hcp Ca / HSE06 (remark: not checked against measurements) / Sharvin conductance per unit area through the (0001) plane 0.540 ×10¹⁵ S/m² / Sharvin conductance per unit area through the (10-10) plane 0.499 ×10¹⁵ S/m² / Sharvin conductance per unit area through the (11-20) plane 0.502 ×10¹⁵ S/m² / Sharvin conductance per unit area through the (10-11) plane 0.521 ×10¹⁵ S/m² / mean ballistic G/A, averaged over all planes 0.521 ×10¹⁵ S/m²